[r²SCAN] matlockite-type strontium fluorobromide: volume = 21.9 Å³ per atom
[r²SCAN] Pd7Sb [Fm-3m, No. 225]: energy of formation = -0.23 eV per atom
[r²SCAN] CaY4Pd2Bi [I4/mcm, No. 140]: volume = 26.4 Å³ per atom
[r2SCAN+rVV10] Y3Co2 [Pnnm, No. 58]: energy of formation = -0.02 eV per atom
[r²SCAN] LaPt6B2 [R-3m, No. 166]: net moment = 0.00 μB per atom
[HSE (25% exact exchange, 33% in cubic BN) defect energies in mass action] B-doped diamond (C) grown at 1700 °C with a dopant concentration of 10^19.7 cm⁻³: log10 of the holes per cm³ = 18.20, supersaturation = -0.0899 eV
[our DFT code (r2SCAN)] SnS:Na,Sb ([Na] = 10^19.6 cm⁻³, [Sb] = 10^20.3 cm⁻³) grown at 700 °C with anion share 0.8: log10 of the holes per cm³ = 20.27, acceptor level = 0.00141 eV, log10 of the solubility per cm³ = 20.87, supersaturation = 0.0123 eV
[r²SCAN] La2OsSiAs [P4/nmm, No. 129]: energy of formation = -1.15 eV per atom
[r²SCAN] Sm6PdCd2 [P-62m, No. 189]: volume = 29.1 Å³ per atom
[r2SCAN+rVV10] NiPdIn2 [Fm-3m, No. 225], (110) facet, spin polarisation off: surface energy = 1.17 J/m²
[r²SCAN] LiEuF3 [Pm-3m]: density = 6.43 g/cm³, energy above competing phases = 36 meV/atom, cohesive energy = 4.97 eV/atom
[VASP (PBE)] Al3InAs4 with a thickness of 0.66 µm and a doping concentration of 1 × 10¹⁵ cm⁻³: breakdown voltage = 29.2 V, log10 of the tunnelling current at breakdown = -10.4 A/cm², field at which holes ionise 10⁴ times per cm = 0.480 MV/cm
[r²SCAN] FeRuIrP2 [P3m1, No. 156]: net moment = 0.00 μB per atom
[r²SCAN] Hf2VIr3 [R-3m, No. 166], (01-12) facet: surface energy = 2.49 J/m²
[PBE spin-spin tensor] 3C-SiC:NV⁻ with back Sn+Sn+Sn at an applied strain of (+2, +2, −2)%: zero-field splitting D = 1185 MHz
[r²SCAN] NdNiSb [P63/mmc]: density = 7.91 g/cm³, energy above competing phases = 45 meV/atom, states at Fermi level = 0.45 per eV per atom
[our DFT code (PBEsol)] Si: the Si(001) surface with 2 Ge and 3 H added, structure 1ad580: energy from the start = 0.02 eV
[VASP (PBEsol, Makov-Payne)] threefold vacancy beside Sn in HfO2 at Δμ(O) = −3 eV: depth of the first electron = 1.80 eV, relaxation energy of the first electron = 1.35 eV, correlation energy U = -0.512 eV, binding energy = 0.393 eV
[r²SCAN] BaAuGa [P213]: energy of formation = -0.74 eV per atom
[r²SCAN] alpha-thorium disilicide: net moment = 0.00 μB per atom
[r²SCAN] CdSO4 [I-4]: net moment = 0.00 μB per atom
[GGA-PBEsol] rock salt praseodymium phosphide: energy of formation = -1.53 eV per atom
[r2SCAN+D4] GaAlS3 [Cc, No. 9]: density = 2.99 g/cm³, energy above competing phases = 14 meV/atom
[HSE (33% exact exchange) defect and phase energies with PBEsol corrections in mass action] Zn-doped GaAs (10^18.7 cm⁻³) grown at 800 °C with an anion share of 0.3 (remark: in holes, at the solubility limit): log10 of the doping limit per cm³ = 19.77